Computed values

With PBE, we obtain for LiGdSiO4 (space group I-4, no. 82) a ρ_calc of 5.27 g cm⁻³ and an E_coh of 6.08 eV per atom.

Calculations on BaBi2O6 (space group P-31m) with r2SCAN yield a magnetic moment per atom of 0.0 μB/atom.

Calculations on Er3Cu4Sn4 (space group Immm, no. 71) with PBE (remark: 4f levels left out) yield a theoretical band gap of 0.0 eV.

Calculations on TlReF6 (space group R-3m, no. 166) with HSE06 yield a theoretical minimum direct energy gap of 1.89 eV.

With HSE06, we obtain for KPrPdO3 (space group C2/m, no. 12) (remark: 4f levels left out) a theoretical band gap of 2.4 eV.

Calculations on KFeZnP2 (space group Cccm, no. 66) with r2SCAN linear response yield an energy width of the spin-wave dispersion from a linear-response (LR) calculation of 308 meV, a Weiss constant θ from linear-response Jij of -2364 K and a linear-response magnon speed of 133.3 km/s.

With PBE, we obtain for C40 tantalum digermanide a shear modulus of 104 GPa and an elastic modulus of 254 GPa.

Calculations on Fe3Co4Ge (space group Im-3m, no. 229) with r2SCAN yield a magnetic moment per atom of 2.0 μB/atom.

Calculations on KCo2Se2 (space group I4/mmm) with r2SCAN+rVV10 (remark: the magnetic order is undecided) yield a magnetic moment per atom of 0.0 μB/atom.

Calculations on YMnB4 (space group Pbam) with r2SCAN yield a ρ_calc of 5.32 g cm⁻³, a signed distance to the hull of all other phases (positive above) of -59 meV atom⁻¹, an E_coh of 6.00 eV per atom and an electronic DOS g(EF) of 0.26 per eV per atom.

With r2SCAN+U, we obtain for Li2MnCrO4 (space group C2/c, no. 15) a largest site-resolved magnetic moment of 3.32 Bohr magnetons, a magnetization of 0.00 T and an energy by which FM order is favored over the best competing order of -48 meV per magnetic atom.

Calculations on Lu3Zn2P3S2 (space group R3m) with HSE06 yield a B (HSE06) of 82 GPa, a G_HSE06 of 47 GPa and a Young's modulus E from the HSE06 hybrid functional of 120 GPa.

With r2SCAN+U, we obtain for VOF (vanadium(III) oxyfluoride) (space group P2_1/c, no. 14) a ΔEf of -2.8 eV per atom.

Calculations on Mg3Co5Ni4B6 (space group P2, no. 3) with r2SCAN yield a ΔEf of -0.3 eV per atom.

With r2SCAN, we obtain for La2SbI2 (space group P-3m1) a magnetic moment per atom of 0.0 μB/atom.

With r2SCAN, we obtain for cubic Laves phase LuCo2 a magnetic moment per atom of 0.7 μB/atom.